DFT results

Within DFT-PBE, hcp yttrium [P63/mmc] (pressure: 4 GPa) is found to have a product of resistivity and electron mean free path in the ab plane of 13.12 10⁻¹⁶ Ω m² and an out-of-plane (c-axis) ρλ product of 5.805 10⁻¹⁶ Ω m². ordered Ga0.5Al0.5N [P3m1] was studied in DFT-PBE, where its ΔE_f equals -0.93 eV per atom. Within DFT-PBEsol, Sr2Ti2Bi2OF2 [I4/mmm] is found to have a ΔE_f of -2.21 eV per atom. FeCoB2 [Amm2] was studied in DFT-PBE, where its crystallographic density D_x equals 7.146 g cm⁻³, its avg. NN distance r_NN equals 1.969 Å, its a equals 3.005 Å, its unit-cell parameter b equals 2.882 Å, its lattice constant c equals 7.321 Å and its ⟨d⟩ from the Co site to its 7 NNs equals 2.126 Å. Within MACE-MPA-0 (machine-learned potential), VMoN2 [P-3m1] (+2.4% biaxial strain in the (0001) plane, other dimensions held) is found to have an E_strain of 23.58 meV/atom and a mean in-plane stress (negative in compression) of 15.47 GPa. Within DFT-PBEsol, Mo4BCP2 [P-3m1] (remark: doubtful: it includes the strain energy of another functional's geometry) is found to have a ΔE_f of -0.35 eV per atom. Ga3AlN3P [P3m1] was studied in PET-MAD-S 1.6 (machine-learned potential), where its bulk modulus equals 151 GPa. A two-dimensional (2D) nanosheet of MoS2 (molybdenum disulphide) was studied in DFT (r2SCAN), where its electron affinity (EA) equals 4.45 eV.